Calculations on AgPtO2 (space group P2/m, No. 10) with HSE06 yield a calculated smallest direct gap of 2.10 eV.